Ge1 Hf1 Ni1 Si1 Zr1 (Cm)
functional: BEEF-vdW
remark: doubtful: it includes the strain energy of another functional's geometry
energy of mixing ΔE_mix (reference states: Hf2NiGeSi and Zr2NiGeSi, both in space group C2/m): 0.525 meV per atom